DFT-r2SCAN run on Lu₂C₃N₆ [R3̄c], +0.8% uniaxial strain parallel to [11̄00] finished: total (electronic + ionic) dielectric constant = 8
DFT-r2SCAN run on AgKF₂ [P6₃/mmc], -3% biaxial strain parallel to (112̄0) (remark: without LO-TO splitting) finished: highest Γ-point phonon frequency = 358 cm^-1
GW (G0W0@HSE06) run on Ga₇P₂As₂Sb₃ [I4̄m2] finished: calculated lowest direct band-gap energy E_dir = 1.178 eV
DFT-r2SCAN run on ordered In₀.₅Al₀.₅ [C2/m] finished: density of states N(E) averaged over approximately EF ± 0.2 eV = 0.403 states/eV per atom, mean magnitude of the group velocity on the Fermi surface = 14.47 10⁵ m/s, unscreened plasma energy averaged over polarisation directions = 11.78 eV, ρ0λ averaged over transport directions = 6.048 10⁻¹⁶ Ω m²
DFT-HSE06 run on SnY₂C [R3̄m] finished: calculated band gap = 0.0 eV
DFT-PBEsol run on TiTlAu₂AgS₄ [P4̄2m] finished: effective mass of electrons = 0.86 m₀
rSCAN run on Heusler SnCuRh₂ (remark: doubtful: it includes the strain energy of another functional's geometry) finished: enthalpy of formation = -0.4 eV per atom
DFT-PBEsol run on GeTiO₄ [P2/c] (remark: without LO-TO splitting) finished: highest Γ-point phonon frequency = 781 cm^-1
HSEsol run on PbHg₄Se₄Te [Imm2] finished: calculated lowest direct band-gap energy E_dir = 0.396 eV
DFT-r2SCAN run on TiSiO₄ (titanium orthosilicate) [Cmmm] finished: hole conductivity effective mass (directional harmonic mean) = 1.738 m₀
PET-MAD-S 1.6 (machine-learned potential) run on Pb4SnSSe4 [R3m] finished: enthalpy of formation = -0.6 eV per atom
DFT-PBEsol run on AlSc₅N₆ [Pmmm] finished: volume per atom = 11 Å3/atom
DFT-r2SCAN run on TlKS [P3m1] finished: softest optical mode frequency at q = 0 (negative if unstable) = 84.67 cm^-1, lattice thermal conductivity at 300 K, averaged over x, y and z = 1.429 W m⁻¹ K⁻¹, lattice thermal conductivity κ⊥ (normal to c) at 300 K = 1.581 W m⁻¹ K⁻¹, c-axis κ_lat at 300 K = 1.126 W m⁻¹ K⁻¹, mean phonon thermal conductivity κph at 300 K, excluding phonon-isotope scattering = 1.432 W m⁻¹ K⁻¹
DFT-r2SCAN run on HgHfSe₂ [P3m1] finished: effective mass of electrons = 0.44 m₀
DFT-r2SCAN run on BaNb₂O₆ (barium metaniobate) [C2/m], ε = -2.4% along [001], all other strain components zero (remark: without LO-TO splitting) finished: highest Γ-point phonon frequency = 858 cm^-1
WC run on AgLa₃ [P4/mmm], constrained to the La₃Cu lattice finished: density of states N(E) averaged over approximately EF ± 0.2 eV = 1.288 states/eV per atom, mean magnitude of the group velocity on the Fermi surface = 3.417 10⁵ m/s
DD-r2SCANH run on Au₃Rb₂CsSb₂ [R3̄m], constrained to the CsRb₂Au₃As₂ lattice finished: calculated lowest direct band-gap energy E_dir = 1.773 eV
PET-OMat-S (machine-learned potential) run on BeZnS2 [P-4m2], -3% biaxial strain in the (001) plane finished: elastic strain energy = 12.16 meV/atom, mean biaxial stress (tension positive) = -3.889 GPa
r2SCAN+rVV10 run on Mg₂BeO₃ [Imm2] finished: volume per atom = 10 Å3/atom
PET-OMat-S (machine-learned potential) run on Y2S2Te [P-3m1] finished: bulk modulus = 59 GPa
DFT-HSE06 run on Al₃RhRu₃Ta [Amm2] finished: density of states N(E) averaged over approximately EF ± 0.2 eV = 0.254 states/eV per atom
DFT-PBEsol run on Zn₂LaBaGe₂ [P3̄m1] finished: bulk modulus = 60 GPa
DFT-PBEsol run on cubic perovskite MoBaO₃, ε = +1% along [001], all other strain components zero (remark: without LO-TO splitting) finished: highest Γ-point phonon frequency = 550 cm^-1
DFT-r2SCAN run on Ba3ZnO4 [Cmmm] finished: volume per atom = 19 Å3/atom